Calculated properties

compound	space group	system	method	result
TiHfSr2O6	I4/m	(001) in-plane biaxial strain of +2.25%, no out-of-plane cell relaxation	MACE-MPA-0+D3(BJ) (machine-learned potential)	ΔE vs. the undeformed cell 14.52 meV atom⁻¹; average in-plane stress (tensile positive) 7.633 GPa
HfZrSnGeO8	Pm	-1% uniaxial strain along [001]	PBEsol	volume per atom 11.7 Å³/atom
Zn2C	Fm-3m	-	PBEsol	volume per atom 11.2 Å³/atom
TiZrO4	Cmmm	uniaxial [010] strain of +1.5%	PBEsol	harmonic average of the effective mass of holes over crystal directions 2.143 m_0; ΔE vs. the undeformed cell 2.982 meV atom⁻¹; uniaxial stress (tension positive) 5.845 GPa